Formula & System & Method & Remark & Result \\
\hline
vacant O site near the boundary between non-crystalline HfO2 and non-crystalline InGaZn4O7 & at a depth of 1.0 Å in amorphous HfO2 from interface 1, with 2 Hf and 1 Zn nearest neighbors & DFT-r2SCAN & one site in one model; one charge is only metastable; the defect moves or rebonds away from this site; not converged with the cell's size; a lower structure may be missing; the same calculation in HSE06 missed its lab check & transition level above valence band of amorphous InGaZn4O7 (+2/0) 2.99 eV \\
hydrogen interstitial close to the amorphous Al2O3/amorphous InGaZn4O7 interface & host a-InGaZn4O7, depth from interface 2: 3.9 Å, bonded neighbors: 1 O at q = +1, 1 In and 1 Zn at q = -1 & DFT-r2SCAN & one site in one model; one charge is only metastable; the glass itself may hold the carrier; includes a wider rearrangement of the stack; its depth differs with its charge; the same calculation in HSE06 missed its lab check & transition level above valence band of amorphous InGaZn4O7 (+1/-1) 2.06 eV \\